DFT results

Q: What does rSCAN give for TaP (P-6m2) (on the lattice of MoP)?
A: The DOS near EF (about ±0.2 eV) is 0.140 states/eV per atom.

Task: estimate the PBEsol result for trigonal silicon carbide (P3m1) (remark: doubtful: it includes the strain energy of another functional's geometry).
Answer: formation energy 0.18 eV atom⁻¹
In experiments on SiC (3C, F-43m), the formation enthalpy is -62.7 kJ/mol (298 K).